{"compound": "C₅H₁₀ClNO", "space_group": "P2₁2₁2₁", "method": "r2SCAN+rVV10 shifted to the HSE06 gap", "direct absorption onset at α = 1 μm⁻¹ [eV]": 5.96, "calculated absorption onset relative to the band gap [eV]": 0.07, "direct absorption onset at α = 10 μm⁻¹ [eV]": 6.03, "α at 589 nm (direct transitions only) [per μm]": 0.00, "η_max of an ideal 0.5 μm thick solar cell (direct transitions only) [%]": 0.0}
{"compound": "C₆H₁₀CuLi₂O₁₁", "space_group": "P1̄", "method": "r2SCAN+rVV10", "distance between the nearest hydrogen and oxygen atoms [Å]": 0.97, "distance between the nearest hydrogen and carbon atoms [Å]": 1.09, "distance between the nearest carbon and oxygen atoms [Å]": 1.24, "distance between the nearest lithium and oxygen atoms [Å]": 1.86, "distance between the nearest copper and oxygen atoms [Å]": 1.92}